When gaseous CHCl2I⁺ (doublet, cation of: dichloroiodomethane) is calculated with ωB97X-D3(BJ), the Hirshfeld spin population on the H atom is 0.00, the lowest Hirshfeld spin population on a single Cl atom is 0.00, the maximum Hirshfeld net spin (α − β) at any one chlorine centre is 0.23 and the Hirshfeld spin population on the I atom is 0.76.